Calculated properties

At the UppASD on a fit to orders in HSE06 level, orthorhombic FeAgRbF6 (Cccm) (couplings: orders-hse06, transition: Néel, kelvin: 300) shows a maximum spin-wave frequency at 300 K of 84.5 THz, a highest-energy magnon linewidth at 300 K of 5.0 THz and an AFM transition temperature T_N (as used in spin dynamics) of 622 K.

At the UppASD on a fit to orders in HSE06 level, FeRuO4 (I41md) (couplings: orders-hse06, transition: Néel, kelvin: 300) shows a maximum spin-wave frequency at 300 K of 22.1 THz, a highest-energy magnon linewidth at 300 K of 2.1 THz and an AFM transition temperature T_N (as used in spin dynamics) of 604 K.

At the UppASD on a fit to orders in HSE06 level, orthorhombic OsFeO4 (Pnc2) (couplings: orders-hse06, transition: Néel, kelvin: 300) shows a maximum spin-wave frequency at 300 K of 48.5 THz and an AFM transition temperature T_N (as used in spin dynamics) of 1138 K.